Computed values

Compound & Symmetry & System & Functional & Remark & Result & observed \\
\hline
ordered W₀.₅Mo₀.₅O₃ & #38 & P = 3 GPa & DFT (PBEsol) & doubtful & m_h* (harmonic average over directions) 1.755 m_e & - \\
ordered GeSe₀.₅Te₀.₅ & - & sheet & DFT-LDA & - & m_h* (harmonic average over directions) 0.068 m_e & - \\
wurtzite MgTe & #186 & - & rSCAN & - & m_h* (harmonic average over directions) 0.504 m_e & - \\
half-Heusler NiHfSi & - & under biaxial strain of +1.5% in the (001) plane & DFT-LDA & - & m_h* (harmonic average over directions) 0.621 m_e & - \\
ottemannite Sn2S3 & Pnma & +2.25% shear strain between [010] and [001] & DFT (PBE) & - & m_h* (harmonic average over directions) 0.704 m_e & - \\
AuLi₅Cl₆ & #12 & same cell size and shape as Li₅AgCl₆ & DFT-LDA & doubtful & m_h* (harmonic average over directions) 2.407 m_e & - \\
TiO₂ & #225 & same cell size and shape as ZrO₂ & DFT (PBEsol) & - & m_h* (harmonic average over directions) 0.574 m_e & unstrained TiO2 (anatase, I41/amd): hole mass 0.8 m_e (298 K) \\
Zr₂HfSiO₈ & #12 & - & r2SCAN meta-GGA & - & m_h* (harmonic average over directions) 2.366 m_e & - \\
NaBiZr2O6 & P4mm & - & DFT (PBE) & doubtful & m_h* (harmonic average over directions) 1.905 m_e & - \\
In₂GaP₂As & #156 & - & DFT-LDA & - & m_h* (harmonic average over directions) 0.090 m_e & - \\
KSrCO3F & P-6m2 & +0.75% uniaxial strain along [0001] & r2SCAN meta-GGA & doubtful & m_h* (harmonic average over directions) 1.980 m_e & - \\
CdF₂ & #180 & - & GLLB-SC & - & m_h* (harmonic average over directions) 1.861 m_e & - \\
ordered SnS₀.₅Se₀.₅ & #31 & - & DFT-LDA & - & m_h* (harmonic average over directions) 0.235 m_e & - \\
WZrO₅ & #6 & - & GLLB-SC & - & m_h* (harmonic average over directions) 2.210 m_e & - \\
rhombohedral NbKO₃ & - & -0.5% axial strain in the [112̄0] direction & r2SCAN meta-GGA & doubtful & m_h* (harmonic average over directions) 1.585 m_e & - \\
ordered Cd₀.₅Zn₀.₅Te & #156 & under biaxial strain of +1% in the (0001) plane & r2SCAN meta-GGA & - & m_h* (harmonic average over directions) 0.257 m_e; total energy per atom referenced to zero strain 1.437 meV/atom; ⟨σ_∥⟩ (tension positive) 0.798 GPa & - \\